DFT results

Task: estimate the r²SCAN result for a Zn atom (bonded to 3 O; 3.89 Å from the defect) at an O vacancy (charge 0; the missing O was bonded to 2 In and 1 Zn; nearest metals Zn at 1.6 Å, In at 1.7 Å, In at 1.8 Å, In at 3.3 Å and Zn at 3.6 Å) in indium zinc oxide (amorphous, 1 In per 2 Zn) (remark: not checked against measurements; a learned potential made the glass; with the core hole its sign may differ).
Answer: initial-state Zn 1s binding-energy shift (relative to its element's mean in the defect-free film) 0.65 eV and initial-state Zn 1s binding-energy shift (relative to the same atom without the defect) -0.04 eV

Q: What does r²SCAN give for a Zn atom (bonded to 4 O; 3.74 Å from the defect) at interstitial H (charge -1; as a hydroxyl; nearest metals Zn at 2.3 Å, Ga at 2.4 Å, Ga at 2.5 Å, Ga at 2.7 Å and Ga at 2.8 Å) in gallium zinc oxide (amorphous, 2 Ga per 1 Zn) (remark: not checked against measurements; a learned potential made the glass; metals trap two of the electrons; includes a lasting rearrangement of the glass; without the cell's charged background, about 0.2 eV higher per unit of positive charge; with the core hole its sign may differ)?
A: The initial-state Zn 1s binding-energy shift (relative to its element's mean in the defect-free film) is -0.06 eV and the initial-state Zn 1s binding-energy shift (relative to the same atom without the defect) is 0.10 eV.

Q: What does r²SCAN give for a Zn atom (bonded to 4 O; 3.99 Å from the defect) at an O vacancy (charge 0; the missing O was bonded to 3 Zn; nearest metals Zn at 1.6 Å, Zn at 1.7 Å, Zn at 2.1 Å, Zn at 3.0 Å and Zn at 3.0 Å) in amorphous phase of In-Ga-Zn-O with 1:1:4 cation stoichiometry (remark: not checked against measurements; a learned potential made the glass; with the core hole its sign may differ)?
A: The initial-state Zn 1s binding-energy shift (relative to its element's mean in the defect-free film) is -0.17 eV and the initial-state Zn 1s binding-energy shift (relative to the same atom without the defect) is -0.03 eV.

Task: estimate the r²SCAN result for a Zn atom (neighbours O at 1.90, 1.93 and 1.97 Å; H at 1.82 Å; nearest metal Zn at 2.80 Å; 1.82 Å from the defect) at an O vacancy holding two H (charge 0; as two H on metals; the missing O was bonded to 1 In and 3 Zn; nearest metals Zn at 1.8 Å, In at 1.9 Å, Zn at 2.0 Å, Zn at 3.2 Å and Zn at 3.2 Å) in low-density amorphous InGaZnO4 (4.75 g/cm³) (remark: not checked against measurements; a learned potential made the glass; includes a lasting rearrangement of the glass; with the core hole its sign may differ).
Answer: initial-state Zn 1s binding-energy shift (relative to its element's mean in the defect-free film) 0.45 eV and initial-state Zn 1s binding-energy shift (relative to the same atom without the defect) 0.86 eV

Q: What does r²SCAN give for a Zn atom (bonded to 4 O; 3.94 Å from the defect) at an O vacancy (charge +2; the missing O was bonded to 1 In, 1 Ga and 1 Zn; nearest metals Ga at 1.9 Å, Zn at 2.1 Å, In at 3.0 Å, In at 3.1 Å and In at 3.4 Å) in amorphous In-Ga-Zn oxide (In:Ga:Zn = 1:2:1) (remark: not checked against measurements; a learned potential made the glass; the structure isn't a minimum in HSE06; includes a lasting rearrangement of the glass; without the cell's charged background, about 0.2 eV higher per unit of positive charge; with the core hole its sign may differ)?
A: The initial-state Zn 1s binding-energy shift (relative to its element's mean in the defect-free film) is 0.30 eV and the initial-state Zn 1s binding-energy shift (relative to the same atom without the defect) is -0.03 eV.

Q: What does r²SCAN give for a Zn atom (bonded to 4 O; to 5 O without the defect; 3.75 Å from the defect) at interstitial H (charge -1; as a hydroxyl; nearest metals Zn at 2.6 Å, Zn at 2.7 Å, Zn at 2.9 Å, Ga at 3.0 Å and In at 3.2 Å) in amorphous phase of In-Ga-Zn-O with 1:3:6 cation stoichiometry (remark: not checked against measurements; a learned potential made the glass; it may ionize in a larger cell; metals trap two of the electrons, and in HSE06 such forms are almost never as stable as charge +1; without the cell's charged background, about 0.2 eV higher per unit of positive charge; with the core hole its sign may differ)?
A: The initial-state Zn 1s binding-energy shift (relative to its element's mean in the defect-free film) is -0.23 eV and the initial-state Zn 1s binding-energy shift (relative to the same atom without the defect) is 0.06 eV.

Task: estimate the r²SCAN result for a Zn atom (neighbours O at 1.95, 1.95, 2.01 and 2.08 Å; nearest metal Zn at 3.18 Å; 2.48 Å from the defect) at interstitial H (charge +1; as a hydroxyl; nearest metals Zn at 2.5 Å, Zn at 2.5 Å, Ga at 2.5 Å, In at 2.7 Å and In at 3.2 Å) in amorphous phase of In-Ga-Zn-O with 2:1:2 cation stoichiometry (remark: not checked against measurements; a learned potential made the glass; without the cell's charged background, about 0.2 eV higher per unit of positive charge; with the core hole its sign may differ).
Answer: initial-state Zn 1s binding-energy shift (relative to its element's mean in the defect-free film) 0.32 eV and initial-state Zn 1s binding-energy shift (relative to the same atom without the defect) 0.52 eV

Task: estimate the r²SCAN result for a Zn atom (bonded to 4 O; 3.29 Å from the defect) at an O vacancy holding one H (charge +1; as H on metal; the missing O was bonded to 3 Ga; nearest metals Ga at 1.8 Å, Ga at 1.9 Å, Ga at 2.5 Å, Zn at 3.4 Å and Zn at 3.6 Å) in gallium zinc oxide (amorphous, 1 Ga per 2 Zn) (remark: not checked against measurements; a learned potential made the glass; includes a lasting rearrangement of the glass; without the cell's charged background, about 0.2 eV higher per unit of positive charge; with the core hole its sign may differ).
Answer: initial-state Zn 1s binding-energy shift (relative to its element's mean in the defect-free film) 0.05 eV and initial-state Zn 1s binding-energy shift (relative to the same atom without the defect) -0.21 eV

Task: estimate the r²SCAN result for a Zn atom (bonded to 4 O; 2.75 Å from the defect) (the lower in shift of 2 such) at interstitial H (charge +1; as a hydroxyl; nearest metals In at 2.5 Å, Zn at 2.6 Å, In at 2.6 Å, Zn at 2.7 Å and Zn at 2.8 Å) in amorphous In-Ga-Zn oxide (In:Ga:Zn = 2:1:3) (remark: not checked against measurements; a learned potential made the glass; without the cell's charged background, about 0.2 eV higher per unit of positive charge; with the core hole its sign may differ).
Answer: initial-state Zn 1s binding-energy shift (relative to its element's mean in the defect-free film) -0.30 eV and initial-state Zn 1s binding-energy shift (relative to the same atom without the defect) 0.12 eV

Task: estimate the r²SCAN result for a Zn atom (bonded to 4 O; 2.59 Å from the defect) at interstitial H (charge +1; as a hydroxyl; nearest metals Zn at 2.4 Å, In at 2.5 Å, Zn at 2.6 Å, Ga at 2.8 Å and Zn at 3.5 Å) in amorphous phase of In-Ga-Zn-O with 1:3:2 cation stoichiometry (remark: not checked against measurements; a learned potential made the glass; without the cell's charged background, about 0.2 eV higher per unit of positive charge; with the core hole its sign may differ).
Answer: initial-state Zn 1s binding-energy shift (relative to its element's mean in the defect-free film) -0.06 eV and initial-state Zn 1s binding-energy shift (relative to the same atom without the defect) 0.35 eV

Q: What does r²SCAN give for a Zn atom (bonded to 4 O; 3.56 Å from the defect) at an O vacancy holding two H (charge +2; as one H on metal and a hydroxyl; the missing O was bonded to 1 In, 1 Ga and 2 Zn; nearest metals Zn at 2.0 Å, Zn at 2.0 Å, In at 2.2 Å, Ga at 2.4 Å and Zn at 3.4 Å) in amorphous In-Ga-Zn oxide (In:Ga:Zn = 1:1:2) (remark: not checked against measurements; a learned potential made the glass; without the cell's charged background, about 0.2 eV higher per unit of positive charge; with the core hole its sign may differ)?
A: The initial-state Zn 1s binding-energy shift (relative to its element's mean in the defect-free film) is -0.12 eV and the initial-state Zn 1s binding-energy shift (relative to the same atom without the defect) is 0.04 eV.

Q: What does r²SCAN give for a Zn atom (bonded to 5 O; 3.59 Å from the defect) at an O vacancy holding one H (charge -1; as H on metal; the missing O was bonded to 1 In and 3 Zn; nearest metals Zn at 1.8 Å, Zn at 2.0 Å, Zn at 2.2 Å, In at 2.7 Å and Zn at 3.0 Å) in indium zinc oxide (amorphous, 1 In per 5 Zn) (remark: not checked against measurements; a learned potential made the glass; it may ionize in a larger cell; metals trap two of the electrons, and in HSE06 such forms are almost never as stable as charge +1; includes a lasting rearrangement of the glass; without the cell's charged background, about 0.2 eV higher per unit of positive charge; with the core hole its sign may differ)?
A: The initial-state Zn 1s binding-energy shift (relative to its element's mean in the defect-free film) is -0.44 eV and the initial-state Zn 1s binding-energy shift (relative to the same atom without the defect) is -0.07 eV.

Q: What does r²SCAN give for a Zn atom (bonded to 4 O; 3.23 Å from the defect) at interstitial H (charge +1; as a hydroxyl; nearest metals Zn at 2.3 Å, Zn at 2.4 Å, In at 2.7 Å, Zn at 2.9 Å and Zn at 3.2 Å) in indium zinc oxide (amorphous, 1 In per 3 Zn) (remark: not checked against measurements; a learned potential made the glass; includes a lasting rearrangement of the glass; without the cell's charged background, about 0.2 eV higher per unit of positive charge; with the core hole its sign may differ)?
A: The initial-state Zn 1s binding-energy shift (relative to its element's mean in the defect-free film) is -0.17 eV and the initial-state Zn 1s binding-energy shift (relative to the same atom without the defect) is -0.02 eV.

Task: estimate the r²SCAN result for a Zn atom (bonded to 5 O; 3.64 Å from the defect) at interstitial H (charge +1; as a hydroxyl; nearest metals Zn at 2.3 Å, Ga at 2.6 Å, In at 2.6 Å, In at 2.7 Å and Ga at 2.9 Å) in amorphous phase of In-Ga-Zn-O with 2:3:1 cation stoichiometry (remark: not checked against measurements; a learned potential made the glass; without the cell's charged background, about 0.2 eV higher per unit of positive charge; with the core hole its sign may differ).
Answer: initial-state Zn 1s binding-energy shift (relative to its element's mean in the defect-free film) 0.18 eV and initial-state Zn 1s binding-energy shift (relative to the same atom without the defect) 0.13 eV

Q: What does r²SCAN give for a Zn atom (bonded to 4 O; 2.44 Å from the defect) at interstitial H (charge +1; as a hydroxyl; nearest metals Ga at 2.4 Å, Zn at 2.4 Å, Zn at 2.5 Å, Ga at 2.6 Å and Zn at 2.7 Å) in gallium zinc oxide (amorphous, 1 Ga per 5 Zn) (remark: not checked against measurements; a learned potential made the glass; without the cell's charged background, about 0.2 eV higher per unit of positive charge; with the core hole its sign may differ)?
A: The initial-state Zn 1s binding-energy shift (relative to its element's mean in the defect-free film) is 0.10 eV and the initial-state Zn 1s binding-energy shift (relative to the same atom without the defect) is 0.16 eV.

Q: What does r²SCAN give for a Zn atom (bonded to 4 O; 2.38 Å from the defect) at interstitial H (charge +1; as a hydroxyl; nearest metals Zn at 2.4 Å, In at 2.7 Å, In at 2.8 Å, In at 3.0 Å and In at 3.5 Å) in indium zinc oxide (amorphous, 5 In per 1 Zn) (remark: not checked against measurements; a learned potential made the glass; without the cell's charged background, about 0.2 eV higher per unit of positive charge; with the core hole its sign may differ)?
A: The initial-state Zn 1s binding-energy shift (relative to its element's mean in the defect-free film) is 0.15 eV and the initial-state Zn 1s binding-energy shift (relative to the same atom without the defect) is 0.23 eV.